CoCp(CO)2 adsorbed on Si(111), with one CH3 on each top Si atom, molecular adsorbate, areal density 0.87 nm⁻²
functional: RPBE-D3//r2SCAN+rVV10
remark: not checked against measurements
adsorption energy (negative if bound): -0.39 eV

AlGaTe3 quintuple layer of α-In2Se3 type (Te-Ga-Te-Al-Te from the top), the polar form is the one with its fourfold metal below, in a form with sixfold metals and the middle anion off-centre, on the polar form's lattice
functional: DFT (LDA)
remark: not checked against measurements; rough, as the gap is nearly or fully closed; the gap closes away from the polar form, so it's sensitive to the k-mesh; the polar form is unstable
energy relative to the polar form: -117.82 meV per 5-atom cell

amorphous In-Zn oxide (In:Zn = 5:1), O atom (bonded to 4 In; 2.62 Å from the defect) at interstitial H (charge -1; as H on metal; nearest metals In at 1.9 Å, In at 2.0 Å, In at 2.8 Å, Zn at 3.0 Å and In at 3.2 Å)
functional: DFT (r2SCAN)
remark: not checked against measurements; a learned potential made the glass; usually not the lowest form at this charge; includes a lasting rearrangement of the glass; without the cell's charged background, about 0.2 eV higher per unit of positive charge; with the core hole its sign may differ
initial-state O 1s binding-energy shift (relative to its element's mean in the defect-free film): -0.02 eV
initial-state O 1s binding-energy shift (relative to the same atom without the defect): -0.15 eV

beta-silicon carbide, Al_Si-C_Si complex, 3C, q = 0, S = 1/2, approx. Cs point group
functional: hybrid DFT (HSE06)
net spin on all the Al atoms: 0.06 electrons
net spin on all the C atoms: 0.91 electrons
net spin on all the Si atoms: 0.04 electrons

amorphous gallium-zinc oxide (1:2 Ga:Zn), 11 O atoms (those within 4 Å of the defect) at interstitial H (charge -1; as H on metal; nearest metals Zn at 1.6 Å, Zn at 2.0 Å, Zn at 2.4 Å, Ga at 2.5 Å and Ga at 2.9 Å)
functional: DFT (r2SCAN)
remark: not checked against measurements; a learned potential made the glass; usually not the lowest form at this charge; includes a lasting rearrangement of the glass; without the cell's charged background, about 0.2 eV higher per unit of positive charge
mean initial-state O 1s binding-energy shift (relative to the same atoms without the defect): -0.10 eV

[Mn(C10H12N2O8)(H2O)]²⁻ dissolved in water, pentagonal bipyramidal, sextet, ligand bound by 2 amine N and 4 carboxyl O; ligand, in any protonation state: ethylenediaminetetraacetate
functional: B3LYP-D4/C-PCM with no outer waters
shortest bond length from Mn to the ligand's carboxyl O: 2.157 Å
longest bond length from Mn to the ligand's carboxyl O: 2.291 Å
shortest bond length from Mn to the ligand's amine N: 2.420 Å
longest bond length from Mn to the ligand's amine N: 2.428 Å
bond length from Mn to water: 2.361 Å

antiferrodistortive STO, point defect Ag_Ti, charge -1, spin 1, about C1 symmetry, nucleus: Ag with 6 O at 2.07 to 2.09 Å, part of the defect and with the most spin
functional: r2SCAN on HSE06 geometries
remark: transition-metal guests' couplings missed their lab check; some of the distortion may be the host's own; the orbital term is left out, and may be large
axial ¹⁰⁷Ag hyperfine coupling b (A∥ = a + 2b): 0.29 MHz

clean NiSi(010) (Pnma setting, b the shortest axis), Ni atom (bonded to 4 C, and to Si and 2 Ni of the surface) of intact adsorbed Ni(CO)4, areal coverage of 0.89 per square nanometer
functional: r2SCAN on r2SCAN+rVV10 geometries
remark: the thin slab distorts; the surface is metastable, as it has a lower form; partly dissociated, with a bond stretched by over 18%; at best metastable, as a reacted form is lower
Bader charge of Ni (ground state): 0.39 e
Bader charge of Ni (with the core hole, counting its charge): 0.49 e
adsorbate's gain of Bader electrons with the core hole (which overstates the charge transfer): 0.88

amorphous indium-gallium oxide (1:5 In:Ga), O atom (bonded to 3 Ga; 3.91 Å from the defect) at an O vacancy (charge +2; the missing O was bonded to 3 Ga; nearest metals Ga at 1.8 Å, Ga at 2.3 Å, Ga at 2.4 Å, Ga at 2.5 Å and In at 3.5 Å)
functional: DFT (r2SCAN)
remark: not checked against measurements; a learned potential made the glass; without the cell's charged background, about 0.2 eV higher per unit of positive charge; with the core hole its sign may differ
initial-state O 1s binding-energy shift (relative to its element's mean in the defect-free film): 0.32 eV
initial-state O 1s binding-energy shift (relative to the same atom without the defect): 0.01 eV

single Sr atom on S-deficient freestanding monolayer 1T-PtS2, with a closest pair of S atoms removed from the top and bottom surfaces, adsorbed state, 46-atom supercell of the sheet
functional: HSE06+rVV10 on r2SCAN+rVV10 geometries
highest filled level relative to the vacuum (on the atom's side): -5.13 eV
lowest empty level relative to the vacuum (on the atom's side): -4.17 eV

isolated Au adatom on strained Ti(0001) (in-plane εxx = εyy = −1.5%)
functional: r2SCAN+rVV10
remark: not checked against measurements
hopping diffusion barrier in the easiest direction: 0.075 eV

chlorine incorporated in place of oxygen in an amorphous oxide of In, Ga and Zn in the atomic ratio 3:1:1, site: O, original bond lengths: O–Zn 2.00 and 2.06 Å, O–In 2.12 and 2.21 Å
functional: HSE06 (relaxed in HSE06)
remark: a learned potential made the glass; not checked against measurements; one site in one model
Fermi level, counted upwards from the conduction band minimum, at which the ion takes two electrons and parts into a neutral O vacancy and a distant ion (charge +1): 0.75 eV